Relaxed structures from a DFT study of Br on N's site in YAl3N4 (Cm)

They can include metastable forms and reference structures, such as a clean host or a free molecule. Learned potentials proposed many of the starting structures, and made any amorphous part.

A periodic cell (Al27BrN35Y9, charge +2), relaxed in r2SCAN with forces of up to 0.14 eV/Å left:
72
Lattice="0 -9.8123 0 9.1326 0 5.0285 -8.6343 -4.9061 5.0669" pbc="T T T"
N 0.073 -8.15 1.314
N 0.072 -1.662 1.315
N 0.152 -4.906 1.378
Al 1.852 -4.906 2.116
Al 1.612 -7.825 2.213
Al 1.612 -1.984 2.212
Al -1.372 -8.172 2.482
Al -1.347 -4.906 2.477
Al -1.373 -1.639 2.484
N -1.22 -9.811 3.437
N 4.715 -4.907 3.438
N 4.832 -8.146 3.5
N -1.252 -6.541 3.473
N -1.252 -3.271 3.473
N 4.835 -1.669 3.502
N -4.651 -6.549 3.875
Al -5.504 -4.905 3.888
N -4.651 -3.26 3.875
N 7.138 0 3.929
N -4.639 -9.81 3.953
N 1.226 -8.135 3.997
N 1.253 -4.905 3.985
N 1.225 -1.675 3.997
Al -5.532 -11.439 4.425
Al -5.533 -8.184 4.425
Al 0.362 -9.812 4.485
Al 0.34 -6.518 4.532
Al 6.326 -4.907 4.46
Al 0.339 -3.293 4.532
Al 6.38 -8.071 4.579
Al 6.382 -1.743 4.581
Y 3.221 -8.182 4.987
Y 3.202 -4.91 5.033
Y 3.22 -1.633 4.987
Y -2.715 -9.814 5.055
Y -2.77 -6.519 5.07
Y -2.77 -3.296 5.07
N 3.358 -9.815 6.341
N -2.575 -11.46 6.39
N -2.575 -8.168 6.39
N 3.371 -6.562 6.358
N -2.379 -4.908 6.382
N 3.37 -3.255 6.359
N 0.091 -9.812 6.496
N 6.043 -8.182 6.515
N 0.124 -6.577 6.51
Br -5.75 -4.905 6.503
N 6.028 -4.906 6.482
N 0.124 -3.238 6.51
N 6.042 -1.63 6.516
N -5.836 -11.421 6.559
N -5.837 -8.202 6.56
Al -0.871 -11.438 7.128
Al 5.051 -9.812 7.114
Al -0.871 -8.187 7.129
Al 5.095 -6.574 7.065
Al -0.689 -4.908 7.09
Al 5.095 -3.237 7.065
Al 1.87 -9.813 7.448
Al 1.849 -6.606 7.42
Al 1.848 -3.208 7.42
Al -4.012 -11.448 7.539
Al -4.012 -8.177 7.54
Al -3.228 -4.907 7.96
N 1.888 -4.907 8.339
N 1.997 -11.436 8.449
N 1.998 -8.192 8.448
N -1.394 -11.414 9.011
N -1.393 -8.212 9.012
Y 0.515 -11.399 10.06
Y 0.516 -8.223 10.06
Y 0.492 -4.908 10.075

A periodic cell (Al27BrN35Y9, charge +1, atomic moments summing to 0.5 μB), relaxed in r2SCAN with forces of up to 0.27 eV/Å left:
72
Lattice="0 -9.8123 0 9.1326 0 5.0285 -8.6343 -4.9061 5.0669" pbc="T T T"
Y 0.015 -9.793 0.01
N 0.048 -1.655 1.334
N 0.098 -8.134 1.356
N 0.121 -4.878 1.376
Al 1.834 -4.899 2.095
Al 1.593 -1.98 2.224
Al 1.646 -7.741 2.271
Al -1.362 -8.176 2.506
Al 4.506 -6.552 2.54
Al -1.365 -4.894 2.487
Al -1.411 -1.644 2.492
N 4.756 -4.862 3.431
N -1.266 -9.829 3.454
N 4.89 -8.195 3.51
N -1.268 -6.532 3.475
N -1.301 -3.259 3.498
N 4.851 -1.669 3.499
N -4.662 -3.264 3.849
N -4.643 -9.8 3.92
N -4.664 -6.547 3.867
Al -5.516 -4.905 3.862
N 1.145 -8.174 4.025
N 1.194 -4.877 3.971
N 1.208 -1.676 4.007
Al -5.555 -11.429 4.37
Al -5.54 -8.187 4.403
Al 0.325 -9.828 4.498
Al 0.325 -6.52 4.532
Al 6.338 -4.907 4.467
Al 0.307 -3.284 4.538
Al 6.402 -8.079 4.594
Al 6.393 -1.753 4.584
Y 3.203 -8.167 4.916
Y 3.18 -4.949 4.959
Y 3.225 -1.64 4.979
Y -2.817 -13.103 5.112
Y -8.562 -11.4 5.052
Y -2.753 -9.834 5.084
Y -2.782 -6.517 5.056
N 3.347 -9.813 6.317
N 3.355 -3.284 6.326
N -5.89 -11.375 6.393
N -2.576 -8.158 6.376
N 3.368 -6.572 6.357
N -2.363 -4.924 6.383
N -2.632 -11.467 6.451
N 0.053 -9.827 6.501
N 6.06 -8.183 6.521
N 0.126 -6.582 6.51
Br -5.753 -4.891 6.505
N 6.03 -4.909 6.483
N 0.098 -3.24 6.51
N 6.022 -1.639 6.501
N -5.845 -8.185 6.564
Al 5.087 -6.579 7.048
Al 5.072 -3.255 7.043
Al 5.038 -9.799 7.091
Al -0.875 -8.19 7.123
Al -0.675 -4.918 7.098
Al -0.906 -11.447 7.159
Al 1.853 -9.816 7.414
Al 1.852 -6.614 7.407
Al 1.837 -3.22 7.387
Al -4.002 -8.163 7.541
Al -3.191 -4.924 7.97
N 1.872 -4.912 8.334
N 1.977 -11.442 8.391
N 1.987 -8.203 8.438
N -1.365 -11.417 9.048
N -1.382 -8.212 9.006
N -1.463 -4.93 9.004
Y 0.518 -8.201 10.057

A periodic cell (Al27BrN35Y9, charge +2), relaxed in r2SCAN with forces of up to 0.27 eV/Å left:
72
Lattice="0 -9.8123 0 9.1326 0 5.0285 -8.6343 -4.9061 5.0669" pbc="T T T"
Y 0.087 -9.814 0.195
N 0.147 -4.908 1.312
N 0.132 -8.097 1.383
N 0.131 -1.718 1.383
Al 1.81 -8.092 2.113
Al 1.838 -4.907 2.07
Al 1.81 -1.721 2.113
Al -1.349 -8.171 2.453
Al -1.298 -4.907 2.452
Al -1.35 -1.642 2.453
Al 4.215 -9.813 2.574
N -1.225 -9.812 3.429
N 4.687 -8.218 3.431
N 4.724 -4.907 3.37
N 4.684 -1.597 3.431
N -1.208 -6.541 3.457
N -1.21 -3.273 3.457
N -4.794 -6.523 3.889
N 1.25 -4.906 3.934
N -4.796 -3.284 3.89
N -4.566 -9.81 4.02
N 1.292 -8.176 3.964
N 1.292 -1.635 3.965
Al -5.633 -4.905 4.407
Al 6.317 -4.905 4.409
Al -5.56 -11.396 4.51
Al 0.403 -9.812 4.453
Al -5.559 -8.225 4.51
Al 6.353 -8.207 4.456
Al 0.407 -6.544 4.498
Al 0.407 -3.269 4.496
Al 6.352 -1.605 4.457
Y -2.851 -12.938 4.81
Y -2.849 -6.7 4.806
Y 3.187 -4.907 4.962
Y 3.204 -11.443 5.075
Y -2.63 -9.811 5.13
Y 3.202 -8.183 5.074
N 3.391 -6.513 6.327
N 3.39 -3.302 6.329
N -2.556 -11.551 6.363
N 3.359 -9.812 6.427
N -2.556 -8.079 6.365
N -5.806 -11.446 6.529
N 0.065 -9.813 6.49
N -5.806 -8.18 6.529
N 6.029 -8.172 6.505
N 0.263 -6.588 6.54
N -5.932 -4.905 6.48
Br -2.337 -4.916 6.526
N 6.058 -4.905 6.49
N 0.261 -3.225 6.538
N 6.026 -1.638 6.506
Al 5.071 -6.521 7.038
Al 5.069 -3.289 7.039
Al -0.841 -11.492 7.12
Al -0.84 -8.134 7.12
Al 5.071 -9.81 7.158
Al -0.042 -4.905 7.445
Al 2.004 -12.985 7.502
Al -4.035 -11.469 7.498
Al 1.841 -9.812 7.485
Al -4.036 -8.157 7.498
Al 2.006 -6.64 7.502
N 1.8 -4.907 8.388
N 2.001 -11.403 8.5
N 2.003 -8.222 8.501
N -1.465 -11.464 8.971
N -1.464 -8.157 8.971
N -1.267 -4.905 9.074
Y 0.454 -11.444 10.061
Y 0.455 -8.183 10.062

A periodic cell (Al27BrN35Y9), relaxed in r2SCAN with forces of up to 0.30 eV/Å left:
72
Lattice="0 -9.8123 0 9.1326 0 5.0285 -8.6343 -4.9061 5.0669" pbc="T T T"
Y 0.18 -9.815 0.271
N 0.102 -4.907 1.329
N 0.065 -8.033 1.398
N 0.066 -1.781 1.399
N 2.439 -9.811 1.503
Al 1.737 -8.08 2.145
Al 1.795 -4.906 2.08
Al 1.739 -1.73 2.145
Al -1.402 -8.147 2.475
Al -1.318 -4.907 2.513
Al -1.403 -1.667 2.474
N 4.713 -8.267 3.323
N 4.714 -1.544 3.316
N -1.212 -9.814 3.397
N 4.695 -4.905 3.381
N -1.303 -6.543 3.532
N -1.301 -3.273 3.532
N -4.901 -13.016 3.793
N -4.896 -6.609 3.796
N 1.177 -4.906 3.942
N -4.562 -9.812 4.009
N 1.258 -8.158 3.989
N 1.261 -1.652 3.989
Al 0.393 -9.813 4.449
Al 6.366 -8.246 4.411
Al 6.291 -4.907 4.41
Al 6.37 -1.567 4.406
Al -5.574 -11.355 4.51
Al -5.572 -8.268 4.511
Al 0.356 -6.552 4.562
Al -5.478 -4.909 4.57
Al 0.357 -3.26 4.564
Y -3.011 -13.069 4.921
Y -3.002 -6.546 4.931
Y 3.231 -8.209 4.98
Y 3.129 -4.91 4.953
Y 3.238 -1.605 4.98
Y -2.612 -9.811 5.094
N 3.435 -6.544 6.247
N 3.434 -3.273 6.244
N -2.55 -11.535 6.345
N -2.549 -8.089 6.344
N 3.342 -9.814 6.387
N -5.828 -11.443 6.541
N 0.058 -9.812 6.476
N -5.828 -8.182 6.543
N 6.014 -8.188 6.477
Br -1.91 -4.898 6.541
N 6.064 -4.907 6.497
N 6.009 -1.627 6.478
N 0.405 -12.986 6.591
N 0.403 -6.642 6.589
Al 5.085 -6.546 7.014
Al 5.084 -3.269 7.013
Al -0.823 -11.507 7.099
Al 5.053 -9.812 7.135
Al -0.822 -8.121 7.1
Al -4.367 -4.904 7.296
Al -4.016 -11.471 7.49
Al 1.827 -9.814 7.457
Al -4.018 -8.152 7.488
Al 0.145 -4.909 7.496
Al 2.186 -12.967 7.58
Al 2.183 -6.659 7.58
N 1.884 -4.909 8.43
N 1.994 -11.356 8.523
N 1.996 -8.271 8.524
N -1.49 -11.461 8.952
N -1.49 -8.163 8.952
N -1.191 -4.907 9.164
Y 0.421 -11.431 10.044
Y 0.422 -8.193 10.045

A periodic cell (Al27BrN35Y9, charge -2), relaxed in r2SCAN with forces of up to 0.13 eV/Å left:
72
Lattice="0 -9.8123 0 9.1326 0 5.0285 -8.6343 -4.9061 5.0669" pbc="T T T"
Y 0.207 -9.81 0.252
N 0.044 -8.048 1.407
N 0.09 -4.901 1.363
N 0.066 -1.773 1.392
N 2.395 -9.809 1.531
Al 1.794 -4.901 2.086
Al 1.737 -1.718 2.149
Al 1.72 -8.09 2.154
Al -1.421 -8.171 2.509
Al -1.391 -1.669 2.487
Al -1.347 -4.9 2.567
N 4.731 -8.26 3.3
N 4.725 -4.888 3.324
N 4.721 -1.523 3.343
N -1.191 -9.843 3.415
N -1.221 -6.559 3.51
N -1.248 -3.243 3.52
N -4.98 -6.59 3.71
N -4.919 -12.997 3.78
N -4.597 -9.872 3.997
N 1.273 -8.168 4
N 1.208 -4.9 3.956
N 1.277 -1.652 3.994
N 7.449 -9.802 4.128
Al 6.361 -8.247 4.392
Al 6.306 -4.899 4.381
Al 6.376 -1.555 4.414
Al -5.588 -11.379 4.51
Al 0.398 -9.82 4.466
Al -5.525 -8.283 4.486
Al 0.376 -6.555 4.583
Al -5.41 -4.893 4.587
Al 0.366 -3.257 4.572
Y -3.021 -6.568 4.725
Y 3.184 -4.902 4.911
Y -2.994 -3.299 4.873
Y 3.261 -8.235 4.964
Y 9.043 -6.519 5.008
Y 3.25 -1.613 4.984
Y -2.637 -9.72 5.079
N 3.413 -6.547 6.193
N 3.425 -3.286 6.246
N -2.537 -11.515 6.319
N 3.337 -9.827 6.396
N -2.497 -8.019 6.382
N 6.045 -4.916 6.446
N -5.851 -11.443 6.546
N 0.071 -9.807 6.484
N -5.827 -8.173 6.543
N 5.988 -8.191 6.474
Br -1.923 -4.98 6.53
N 6.007 -1.638 6.497
N 0.393 -12.984 6.584
N 0.442 -6.644 6.61
Al 5.062 -6.539 6.957
Al 5.075 -3.286 7.02
Al -0.838 -11.501 7.086
Al 5.047 -9.826 7.149
Al -0.81 -8.091 7.113
Al -4.361 -4.898 7.238
Al -3.994 -11.481 7.45
Al 1.821 -9.822 7.464
Al -3.979 -8.1 7.46
Al 0.131 -4.912 7.483
Al 2.169 -12.974 7.579
Al 2.235 -6.652 7.604
N 1.872 -4.896 8.408
N 1.965 -11.367 8.531
N 2.014 -8.289 8.526
N -1.474 -11.462 8.949
N -1.457 -8.151 8.989
Y 0.457 -8.204 10.06

A periodic cell (Al27BrN35Y9, charge -1, atomic moments summing to 0.6 μB), relaxed in r2SCAN with forces of up to 0.15 eV/Å left:
72
Lattice="0 -9.8123 0 9.1326 0 5.0285 -8.6343 -4.9061 5.0669" pbc="T T T"
Y 0.208 -9.812 0.247
N 0.065 -8.045 1.396
N 0.088 -4.907 1.366
N 0.066 -1.766 1.395
N 2.418 -9.81 1.521
Al 1.736 -8.089 2.148
Al 1.79 -4.905 2.093
Al 1.737 -1.719 2.149
Al -1.394 -8.161 2.484
Al -1.394 -1.659 2.483
Al -1.351 -4.908 2.562
N 4.724 -8.272 3.333
N 4.714 -4.905 3.349
N 4.72 -1.54 3.335
N -1.209 -9.817 3.413
N -1.257 -6.574 3.522
N -1.256 -3.243 3.522
N -4.923 -12.999 3.775
N -4.933 -6.62 3.765
N -4.568 -9.811 4.018
N 1.267 -8.162 3.993
N 1.197 -4.904 3.96
N 1.271 -1.645 3.993
N 7.447 -9.811 4.125
Al 6.373 -8.25 4.415
Al 6.3 -4.906 4.396
Al 6.373 -1.561 4.414
Al -5.571 -11.355 4.513
Al 0.395 -9.812 4.459
Al -5.57 -8.268 4.513
Al 0.365 -6.556 4.573
Al -5.425 -4.905 4.585
Al 0.365 -3.254 4.573
Y -3.006 -6.532 4.841
Y 3.167 -4.908 4.934
Y -3.006 -3.274 4.854
Y 3.242 -8.22 4.978
Y 9.06 -6.515 5.001
Y 9.06 -3.298 5.003
Y 3.245 -1.6 4.984
Y -2.615 -9.805 5.115
N 3.428 -6.547 6.23
N 3.43 -3.275 6.238
N -2.531 -11.552 6.351
N 3.343 -9.814 6.404
N -2.528 -8.061 6.353
N -5.835 -11.443 6.547
N 0.06 -9.811 6.481
N -5.834 -8.178 6.548
N 6.012 -8.187 6.493
N 6.049 -4.908 6.463
N 6.009 -1.628 6.495
N 0.413 -12.981 6.596
N 0.42 -6.645 6.597
Br -1.915 -4.917 6.556
Al 5.077 -6.54 6.998
Al 5.078 -3.276 7.008
Al -0.822 -11.515 7.105
Al -0.82 -8.106 7.107
Al 5.054 -9.813 7.152
Al -4.36 -4.907 7.266
Al -3.999 -11.492 7.478
Al 1.819 -9.814 7.464
Al -3.997 -8.13 7.478
Al 0.149 -4.907 7.483
Al 2.189 -12.967 7.585
Al 2.198 -6.662 7.589
N 1.89 -4.908 8.408
N 1.988 -11.353 8.532
N 1.988 -8.279 8.535
N -1.476 -11.467 8.965
N -1.478 -8.156 8.968

A periodic cell (Al27BrN35Y9, charge +1, atomic moments summing to 0.6 μB), relaxed in r2SCAN with forces of up to 0.39 eV/Å left:
72
Lattice="0 -9.8123 0 9.1326 0 5.0285 -8.6343 -4.9061 5.0669" pbc="T T T"
Y 0.159 -9.814 0.226
N 0.122 -4.908 1.322
N 0.121 -8.08 1.4
N 0.12 -1.735 1.4
Al 1.802 -8.085 2.127
Al 1.816 -4.907 2.076
Al 1.802 -1.727 2.128
Al 4.287 -9.812 2.494
Al -1.365 -8.163 2.471
Al -1.316 -4.907 2.48
Al -1.366 -1.65 2.47
N -1.224 -9.813 3.418
N 4.709 -8.231 3.408
N 4.723 -4.906 3.368
N 4.708 -1.582 3.407
N -1.255 -6.543 3.49
N -1.254 -3.272 3.488
N -4.876 -13.027 3.806
N -4.871 -6.595 3.808
N 1.212 -4.906 3.937
N -4.565 -9.81 4.015
N 1.275 -8.17 3.973
N 1.275 -1.642 3.974
N 7.42 0 4.087
Al -5.528 -4.907 4.423
Al 6.312 -4.907 4.409
Al -5.572 -11.368 4.497
Al 0.39 -9.813 4.452
Al -5.571 -8.254 4.499
Al 6.37 -8.223 4.461
Al 0.375 -6.548 4.527
Al 0.374 -3.266 4.528
Al 6.371 -1.59 4.459
Y -2.957 -13.034 4.824
Y -2.951 -6.577 4.835
Y 3.161 -4.91 4.939
Y 3.208 -11.423 5.038
Y 3.206 -8.204 5.038
Y 9.075 -6.535 4.997
Y 9.075 -3.28 4.997
Y -2.625 -9.811 5.128
N -2.56 -11.566 6.349
N -2.56 -8.057 6.349
N 3.397 -6.527 6.272
N 3.395 -3.291 6.271
N 3.345 -9.813 6.422
N -5.814 -11.442 6.535
N 0.047 -9.812 6.479
N -5.814 -8.184 6.537
N 6.023 -8.178 6.493
N -5.96 -4.906 6.509
N 6.049 -4.906 6.488
N 6.021 -1.634 6.494
N 0.322 -6.607 6.565
Br -2.133 -4.907 6.566
N 0.321 -3.21 6.565
Al 5.063 -6.54 7.01
Al 5.061 -3.273 7.009
Al -0.846 -11.51 7.108
Al -0.846 -8.117 7.11
Al 5.06 -9.811 7.153
Al 2.08 -12.976 7.533
Al -4.017 -11.471 7.491
Al 1.815 -9.813 7.472
Al -4.017 -8.153 7.491
Al 2.081 -6.65 7.533
Al 0.039 -4.908 7.481
N 1.853 -4.908 8.402
N 1.98 -11.379 8.509
N 1.982 -8.248 8.511
N -1.472 -11.466 8.969
N -1.473 -8.159 8.97

A periodic cell (Al27BrN35Y9, charge +2), relaxed in r2SCAN with forces of up to 0.16 eV/Å left:
72
Lattice="0 -9.8123 0 9.1326 0 5.0285 -8.6343 -4.9061 5.0669" pbc="T T T"
N 0.19 -4.905 1.276
N 0.125 -8.159 1.372
N 0.124 -1.651 1.374
Al 1.853 -8.189 2.106
Al 1.878 -4.904 2.064
Al 1.853 -1.619 2.106
Al -1.425 -7.871 2.26
Al -1.426 -1.942 2.259
Al -1.29 -4.907 2.406
N -1.181 -6.48 3.413
N 4.764 -4.905 3.352
N -1.181 -3.333 3.412
N 4.751 -8.253 3.471
N 4.751 -1.556 3.47
Br -1.535 -9.814 3.787
N -4.746 -9.808 3.854
N -4.606 -6.516 3.939
N 1.307 -4.904 3.921
N -4.608 -3.29 3.939
N 1.311 -11.426 3.995
N 1.312 -8.194 3.995
Al -5.543 -11.516 4.359
Al 6.368 -8.202 4.442
Al -5.542 -8.103 4.359
Al 6.367 -4.906 4.445
Al 6.368 -1.607 4.442
Al 0.421 -6.53 4.465
Al -5.506 -4.905 4.464
Al 0.421 -3.28 4.463
Al 0.689 -9.81 4.767
Y -2.67 -13.051 5.03
Y -2.67 -6.573 5.032
Y 3.24 -4.908 4.976
Y 3.27 -8.143 5.059
Y -8.589 -4.906 5.078
Y 3.268 -1.669 5.058
Y -3.626 -9.811 5.731
N 3.342 -9.813 6.333
N -2.534 -11.476 6.436
N -2.535 -8.148 6.436
N 3.358 -6.491 6.369
N -2.578 -4.905 6.362
N 3.356 -3.323 6.37
N -5.734 -11.442 6.514
N -5.736 -8.179 6.514
N 6.003 -8.15 6.463
N 0.103 -6.531 6.472
N -5.833 -4.904 6.521
N 6.054 -4.904 6.464
N 0.103 -3.279 6.471
N 6.002 -1.661 6.46
N 0.191 -9.81 6.614
Al -0.829 -11.442 7.126
Al 5.04 -9.811 7.103
Al -0.83 -8.179 7.128
Al 5.043 -6.484 7.109
Al -0.868 -4.905 7.111
Al 5.041 -3.325 7.11
Al 1.854 -6.5 7.446
Al 1.852 -3.31 7.447
Al 1.941 -9.811 7.527
Al -4.043 -4.904 7.478
Al -3.959 -11.588 7.632
Al -3.961 -8.034 7.635
N 1.999 -11.491 8.422
N 2.001 -8.132 8.421
N 2.001 -4.906 8.478
N -1.41 -11.46 9.012
N -1.408 -8.163 9.013
N -1.366 -4.905 9.003
Y 0.544 -11.454 10.032
Y 0.547 -8.166 10.032

A periodic cell (Al27BrN35Y9), relaxed in r2SCAN with forces of up to 0.18 eV/Å left:
72
Lattice="0 -9.8123 0 9.1326 0 5.0285 -8.6343 -4.9061 5.0669" pbc="T T T"
Y 0.001 -3.209 0.02
Y -0.008 -0.128 0.089
N 0.054 -4.995 1.208
N 0.105 -8.219 1.394
N 0.343 -1.649 1.564
Al 1.759 -4.919 1.97
Al -1.441 -1.925 2.018
Al 1.853 -8.246 2.1
Al 2.027 -1.711 2.11
Al -1.442 -7.918 2.293
Al -1.345 -4.916 2.409
N -1.204 -3.292 3.323
N -1.237 -6.497 3.43
N 4.843 -4.928 3.401
N 4.755 -8.262 3.477
N 4.987 -1.566 3.507
Br -1.568 -9.871 3.794
N 1.246 -4.919 3.839
N -4.816 -9.779 3.894
N -4.69 -6.54 3.918
N 1.289 -8.221 3.978
N -4.647 -3.315 3.964
N 1.49 -1.677 4.05
Al -5.557 -11.515 4.346
Al -5.697 -8.104 4.348
Al 6.374 -8.206 4.434
Al 0.387 -6.538 4.434
Al 0.425 -3.249 4.377
Al 6.412 -5.031 4.538
Al -5.546 -4.912 4.496
Al 0.742 -9.896 4.709
Al 6.607 -1.532 4.669
Y 3.192 -4.872 4.875
Y -2.666 -12.965 4.968
Y 3.239 -8.116 5.032
Y -2.749 -6.569 5.029
Y 3.477 -1.651 5.091
Y -3.849 -9.648 5.866
N 3.293 -9.75 6.327
N -5.963 -8.271 6.286
N -2.383 -8.192 6.342
N 3.325 -6.441 6.32
N -2.553 -4.855 6.282
N 3.297 -3.365 6.345
N -2.606 -11.384 6.394
N 0.128 -6.501 6.429
N 0.069 -3.251 6.409
N -5.78 -11.459 6.52
N 0.212 -9.866 6.539
N 5.976 -8.145 6.475
N 6.014 -4.92 6.492
N 5.738 -11.454 6.594
N -5.728 -4.929 6.553
Al -0.666 -8.221 7.032
Al -0.883 -11.424 7.08
Al 4.991 -6.487 7.103
Al -0.865 -4.858 7.072
Al 4.961 -3.336 7.143
Al 4.962 -9.787 7.161
Al 1.835 -6.458 7.423
Al 1.806 -3.311 7.417
Al 1.894 -9.815 7.5
Al -3.936 -4.93 7.495
Al -3.944 -11.607 7.63
Al -3.092 -8.099 8.015
N 2.004 -11.49 8.386
N 1.863 -8.111 8.354
N 1.951 -4.89 8.502
N -1.339 -14.601 8.918
N -1.442 -8.329 8.879
N -1.402 -11.501 8.989
Y 0.548 -11.563 9.995

A periodic cell (Al27BrN35Y9, charge +1, atomic moments summing to 0.6 μB), relaxed in r2SCAN with forces of up to 0.25 eV/Å left:
72
Lattice="0 -9.8123 0 9.1326 0 5.0285 -8.6343 -4.9061 5.0669" pbc="T T T"
N -0.003 -4.962 1.236
N 0.11 -8.174 1.402
N 0.032 -1.633 1.373
Al 1.714 -4.913 1.977
Al 1.808 -1.69 2.031
Al 1.857 -8.17 2.109
Al -1.437 -7.901 2.288
Al -1.465 -1.93 2.31
Al -1.369 -4.92 2.457
Al 4.641 -6.696 2.755
N -1.229 -6.506 3.445
N 4.923 -4.813 3.428
N -1.239 -3.331 3.447
N 4.834 -8.385 3.471
N 4.937 -1.571 3.483
N 1.231 -4.893 3.846
N -4.743 -9.796 3.88
Br -1.612 -9.844 3.858
N -4.65 -6.551 3.925
N -4.618 -3.3 3.921
N 1.315 -1.655 3.935
N 1.276 -8.222 3.983
Al -5.548 -11.507 4.334
Al -5.651 -8.123 4.295
Al 0.405 -6.535 4.432
Al -5.503 -4.916 4.435
Al 0.388 -3.284 4.448
Al 6.401 -8.228 4.464
Al 6.431 -4.986 4.602
Al 6.458 -1.474 4.593
Al 0.689 -9.858 4.703
Y 3.223 -4.929 4.819
Y 3.322 -1.696 4.943
Y -8.529 -8.174 5.03
Y 3.272 -8.13 4.998
Y -2.721 -6.617 5.042
Y -2.72 -12.99 5.083
Y -8.511 -4.897 5.094
Y -3.87 -9.689 5.948
N -6.138 -8.223 6.216
N 3.362 -9.861 6.275
N 3.364 -6.465 6.332
N -2.545 -4.923 6.325
N 3.344 -3.33 6.291
N -5.853 -11.418 6.424
N -2.33 -8.229 6.378
N 0.159 -6.493 6.43
N 0.065 -3.257 6.45
N -2.655 -11.401 6.497
N 6.002 -8.162 6.471
N -5.839 -4.938 6.509
N 6.034 -4.919 6.52
N 5.99 -1.652 6.494
N 0.218 -9.868 6.551
Al -0.606 -8.186 7.03
Al -0.9 -11.417 7.119
Al 5.01 -9.81 7.115
Al 5.011 -6.499 7.103
Al -0.843 -4.897 7.09
Al 4.994 -3.34 7.095
Al 1.947 -9.857 7.443
Al 1.88 -6.472 7.389
Al 1.861 -3.301 7.386
Al -3.992 -4.971 7.468
Al -3.041 -8.069 8.024
N 1.911 -8.151 8.289
N 2.012 -11.499 8.372
N 2.013 -4.893 8.44
N -1.39 -11.484 9.036
N -1.415 -8.136 9.021
N -1.264 -4.872 9.015
Y 0.585 -11.511 10.012

A periodic cell (Al27BrN35Y9, charge +1, atomic moments summing to 0.5 μB), relaxed in r2SCAN with forces of up to 0.13 eV/Å left:
72
Lattice="0 -9.8123 0 9.1326 0 5.0285 -8.6343 -4.9061 5.0669" pbc="T T T"
N 0.047 -8.156 1.317
N 0.046 -1.66 1.316
N 0.127 -4.908 1.38
Br 2.975 -9.815 1.856
Al 1.826 -4.907 2.129
Al 1.583 -7.833 2.217
Al 1.582 -1.979 2.218
Al -1.394 -8.178 2.486
Al -1.384 -4.908 2.471
Al -1.395 -1.637 2.486
N -1.241 -9.813 3.446
N 4.913 -8.126 3.517
N -1.296 -6.538 3.472
N 4.708 -4.908 3.457
N -1.296 -3.277 3.472
N 4.916 -1.69 3.517
N -4.679 -9.809 3.938
N -4.7 -6.523 3.881
N -4.699 -3.281 3.878
N 1.182 -8.122 4.003
Al -5.687 -4.903 3.989
N 1.224 -4.905 3.991
N 1.181 -1.688 4.004
Al -5.56 -11.457 4.407
Al -5.559 -8.163 4.408
Al 0.336 -9.812 4.492
Al 0.3 -6.522 4.526
Al 6.323 -4.906 4.478
Al 0.3 -3.29 4.527
Al 6.426 -8.069 4.609
Al 6.429 -1.745 4.611
Y 3.226 -8.205 4.912
Y 3.228 -1.609 4.908
Y -2.753 -9.813 5.034
Y -8.513 -4.909 5.027
Y -2.809 -13.119 5.081
Y -2.808 -6.51 5.08
Y 3.18 -4.905 5.055
N 3.345 -9.815 6.307
N 3.368 -6.618 6.307
N 3.365 -3.196 6.302
N -2.597 -11.45 6.38
N -2.596 -8.178 6.381
N -2.336 -4.909 6.392
N 0.085 -13.012 6.475
N 0.071 -9.812 6.49
N 6.032 -8.178 6.532
N 0.086 -6.613 6.474
N 5.999 -4.906 6.478
N 6.032 -1.633 6.533
N -5.854 -11.424 6.583
N -5.855 -8.201 6.584
Al -0.89 -11.431 7.119
Al 5.03 -9.811 7.1
Al -0.889 -8.194 7.119
Al 5.057 -6.568 7.076
Al -0.623 -4.907 7.109
Al 5.056 -3.244 7.074
Al 1.825 -6.635 7.338
Al 1.825 -3.178 7.336
Al 1.859 -9.812 7.42
Al -4.003 -11.443 7.558
Al -4.003 -8.185 7.558
Al -3.168 -4.908 7.981
N 1.787 -4.906 8.089
N 1.978 -11.433 8.417
N 1.98 -8.192 8.418
N -1.378 -11.396 9.015
N -1.376 -8.228 9.015
N -1.448 -4.906 9.016
Y 0.53 -11.409 10.06
Y 0.53 -8.219 10.06

A periodic cell (Al27BrN35Y9), relaxed in r2SCAN with forces of up to 0.16 eV/Å left:
72
Lattice="0 -9.8123 0 9.1326 0 5.0285 -8.6343 -4.9061 5.0669" pbc="T T T"
N 0.06 -8.113 1.339
N 0.175 -4.894 1.425
N 0.085 -1.68 1.363
N 2.775 -6.48 2.319
Al 1.494 -7.789 2.407
Al 1.747 -4.874 2.411
Al 1.529 -2.025 2.418
Al -1.41 -11.448 2.511
Al -1.432 -8.159 2.507
Al -1.343 -4.917 2.537
Al 4.679 -6.519 2.623
N 2.8 -3.311 2.729
Al 4.705 -3.3 2.653
Al -5.429 -11.456 3.451
N -1.388 -9.8 3.467
N 4.994 -8.161 3.527
N -1.403 -6.562 3.535
N -1.372 -3.257 3.505
N -4.601 -9.86 3.557
N -4.666 -6.487 3.606
Al -5.506 -4.888 3.6
N 4.978 -4.929 3.572
N 5.006 -1.646 3.554
N -4.616 -3.277 3.671
N 1.012 -11.418 4.133
Al -5.52 -8.212 4.075
N 1.032 -8.179 4.127
N 0.967 -4.929 4.188
Al 6.533 -4.908 4.519
Al 0.174 -9.804 4.556
Al 6.53 -8.055 4.555
Al 0.16 -6.546 4.638
Al 0.186 -3.276 4.602
Al 6.539 -1.754 4.572
Y 3.192 -8.159 4.791
Y 3.148 -4.867 4.792
Y 3.184 -1.702 4.773
Y -8.383 -11.373 5.018
Y -8.351 -8.214 5.02
Y -2.897 -13.103 5.106
Y -2.96 -9.788 5.067
Y -3.006 -6.562 5.115
Y -8.522 -4.912 5.076
N 3.359 -9.836 6.114
N 3.361 -6.528 6.155
N 3.39 -3.272 6.271
N -2.626 -11.437 6.399
N -2.578 -8.182 6.447
N 6.09 -8.153 6.411
N -2.395 -4.933 6.363
N 6.146 -4.924 6.435
N 6.104 -1.652 6.43
N 0.014 -13.044 6.519
N -0.012 -9.813 6.492
N 0.058 -6.589 6.548
Br -5.756 -4.898 6.51
Al 5.121 -9.78 6.82
Al 5.108 -6.536 6.877
Al 5.199 -3.315 6.877
Al -0.902 -11.417 7.135
Al -0.696 -4.927 7.085
Al 1.797 -9.786 7.189
Al -0.87 -8.191 7.162
Al 1.839 -6.6 7.246
Al 1.761 -3.253 7.244
Al -3.128 -4.911 8
N 1.937 -11.434 8.174
N 1.969 -8.209 8.154
N 1.854 -4.901 8.226
N -1.195 -11.419 9.045
N -1.365 -4.902 8.99
N -1.202 -8.207 9.058
